Calculated properties

When Li substituting for Mg (Li_Mg) in Sn₂YMg (space group No. 123) (substituted fraction x = 1/8) is calculated with r2SCAN+SOC, the substitution energy is -0.36 eV.
When W substituting for Nb (W_Nb) in NbTa₄Ti₃C₄ (space group No. 156) (substituted fraction x = 1/4) is calculated with MS-B86bl (remark: doubtful: it includes the strain energy of another functional's geometry), the substitution energy is 0.57 eV.
We ran PET-OMat-S+D3(BJ) (machine-learned potential) on Sn substituting for Sb in Nb3Sb2Te5 (space group I-43m) (1 in 8) and found that its substitution energy is 0.15 eV.
When Pb substituting for Si (Pb_Si) (site 3 of 5) in Sn₃Ge₄Si₅ (space group No. 6) (substituted fraction x = 1/10) is calculated with r2SCAN, the substitution energy is 0.66 eV.
When N substituting for O in AgSO4 (space group I-4) (1 in 16) is calculated with vdW-DF2 (remark: doubtful: it includes the strain energy of another functional's geometry), the substitution energy is 4.05 eV.
We ran LAK on Cr substituting for Pt (Cr_Pt) in fluorite-type platinum dialuminide (substituted fraction x = 1/8) (remark: doubtful: it includes the strain energy of another functional's geometry) and found that its substitution energy is 4.38 eV.
We ran PET-MAD-S 1.6 (machine-learned potential) on Ca substituting for Sr in Sr2MgGa3Al4 (space group C222) (1 in 6) and found that its substitution energy is 0.21 eV.
When Bi substituting for Ge (Bi_Ge) (site 1 of 3) in Au₃MgBa₂Ge₄ (space group No. 115) (substituted fraction x = 1/16) is calculated with r2SCAN+D3(BJ)-ATM+SOC (remark: doubtful: it includes the strain energy of another functional's geometry), the substitution energy is 0.39 eV.
When Au substituting for vanadium (Au_V) in Cu3Au-type Ir₃V (substituted fraction x = 1/8) is calculated with SOGGA, the substitution energy is 3.31 eV.
When Ta substituting for vanadium (Ta_V) in pyrochlore V₂Y₂O₇ (substituted fraction x = 1/8) is calculated with r2SCAN, the substitution energy is -2.17 eV.
When Os substituting for Fe (Os_Fe) (site 1 of 5) in Fe₁₁Si (space group No. 12) (substituted fraction x = 1/33) is calculated with r2SCAN, the substitution energy is 0.59 eV.
We ran r2SCAN on vanadium at a substitutional site in bct indium metal (substituted fraction x = 1/32) (remark: doubtful) and found that its substitution energy is 0.88 eV.
We ran LDA on Cl substituting for S (Cl_S) (site 2 of 3) in Mn₂TiS₆ (space group No. 164) (substituted fraction x = 1/24) (remark: doubtful: it includes the strain energy of another functional's geometry) and found that its substitution energy is -0.62 eV.
We ran LDA on Te substituting for S (Te_S) (site 2 of 2) in SrB₂S₄ (space group No. 10) (substituted fraction x = 1/16) (remark: doubtful: it includes the strain energy of another functional's geometry) and found that its substitution energy is 1.95 eV.
We ran r2SCAN on Zn substituting for Mg (Zn_Mg) in Pd₂PtY₃Mg₃ (space group No. 157) (substituted fraction x = 1/9) and found that its substitution energy is -0.10 eV.
When K substituting for Ba (K_Ba) (9-fold site) in Pt₂SrBa₃O₉ (space group No. 164) (substituted fraction x = 1/6) is calculated with BEEF-vdW (remark: doubtful: it includes the strain energy of another functional's geometry), the substitution energy is 3.81 eV.
We ran PBEsol on As substituting for N (As_N) (site 1 of 4) in TaSr₂N₃ (space group No. 15) (substituted fraction x = 1/12) and found that its substitution energy is 1.83 eV.
When W substituting for Sc (W_Sc) in B2 CoSc (substituted fraction x = 1/16) is calculated with PBEsol (remark: doubtful), the substitution energy is 0.84 eV.
When Br substituting for Te (Br_Te) (next to 1 Ac, 3 Na and 2 Sb) in AcNa₂SbTe₄ (space group No. 10) (substituted fraction x = 1/16) is calculated with PET-OMat-S (machine-learned potential), the substitution energy is -1.13 eV.
When Pb substituting for Ti (Pb_Ti) in TiSrF₅ (space group No. 15) (substituted fraction x = 1/4) is calculated with SevenNet-l3i5 (machine-learned potential), the substitution energy is 2.45 eV.
We ran PBEsol on Pt substituting for Cu (Pt_Cu) in delafossite CuLaO₂ (space group No. 166) (substituted fraction x = 1/8) and found that its substitution energy is 1.65 eV.
When Ge substituting for Al (Ge_Al) in johachidolite AlCaB₃O₇ (substituted fraction x = 1/4) is calculated with r2SCAN, the substitution energy is 6.75 eV.
We ran N12 on P substituting for Se (P_Se) in Cd₅MgSeTe₅ (space group No. 6) (substituted fraction x = 1/4) (remark: doubtful: it includes the strain energy of another functional's geometry) and found that its substitution energy is 1.97 eV.
When Al substituting for Ga (Al_Ga) in GaZr₄Sb (space group No. 124) (substituted fraction x = 1/4) is calculated with HSE06 (remark: doubtful: it includes the strain energy of another functional's geometry), the substitution energy is 0.46 eV.